Simulation summary

Calculations on Mn at the Σ5 (210)[001] symmetric tilt grain boundary in fcc Ir (1.21 solute atoms per nm²) with DFT (r2SCAN) (remark: this method missed its lab check; the functionals disagree on the sign) yield a min. E_seg, E(most stable segregation site) − E(most stable site in bulk Ir) of -0.11 eV.